Calculated properties

According to GGA-PBEsol, Si5C3 [R3m] has a volume of 12.2 Å³ per atom.
At the r²SCAN level, rock-salt CsF [Fm-3m] (-0.8% uniaxial strain along [001]) shows a calculated smallest direct gap of 6.152 eV.
At the r²SCAN level, CsCl-type NiMn (ε_[001] = +1.5%, uniaxial) shows a magnetic moment of 2.40 μB per atom.
According to HSE, BaCuSn3 [I4mm, tetragonal] has a volume of 27.1 Å³ per atom.
According to TM, InGa2AlP4 [P-4m2] (+1% biaxial strain in the (001) plane, other dimensions held) has a calculated smallest direct gap of 1.443 eV.
According to GGA-PBEsol, copper zinc germanium selenide [I-4, tetragonal] has a bulk modulus of 70 GPa.
According to PBEsol+DMFT, VTl2F4 [I4/mmm, tetragonal] (+1.6% (001) biaxial strain) has a largest lasting moment of a d shell in the paramagnet of 2.957 μB and a largest instantaneous moment of a d shell of 2.998 μB.
According to GGA-PBEsol, SrCoO6Br [P312] (+1% uniaxial strain along [0001]) (remark: without LO-TO splitting) has a highest zone-center phonon of 690 cm⁻¹.
According to AM05, AlB2-type vanadium diboride [P6/mmm, hexagonal] (remark: without LO-TO splitting) has a highest zone-center phonon of 948 cm⁻¹.
According to GGA-PBEsol, BaLa [P-3m1, trigonal] (at the lattice parameters of BaSr) (remark: doubtful) has a resistivity from phonons at 300 K (in the basal plane) of 284.8 μΩ cm, a resistivity from phonons at 300 K (along c) of 240.0 μΩ cm, an electron-phonon coupling constant λ of 1.458 and an electrons' mean free path at 300 K of 1.431 nm.
According to r²SCAN, SnSiGe2 [Pm] (-1% uniaxial strain along [010]) has a calculated band gap of 0.00 eV.
At the r²SCAN level, SiGe3S4Se4 [P1] shows a volume of 25.8 Å³ per atom.
At the PET-OMat-S (machine-learned potential) level, Rb2AcBiS4 [P2/m] (at 4 GPa) shows a volume of 28.6 Å³ per atom.
At the MACE-MPA-0 (machine-learned potential) level, AgCu2Ga [P4/mmm] (remark: without LO-TO splitting) shows a highest zone-center phonon of 192 cm⁻¹.
At the vdW-DF2 level, Ba2YO4 [I4/mmm, tetragonal] (at the lattice parameters of Ba2InO4) shows a density of states within about 0.2 eV of the Fermi level of 1.412 states/eV per atom.
At the HSE level, BaNi [P63/mmc, hexagonal] shows a calculated band gap of 0.00 eV.